Calculated properties

KDyS2 (10-14) (R-3m) on a PbSe (110) (Fm-3m) substrate / r2SCAN+rVV10 with HSE06 band edges (remark: 4f levels left out) / band offset VBM(KDyS2) − VBM(PbSe): -1.26 eV / band offset CBM(KDyS2) − CBM(PbSe): 1.59 eV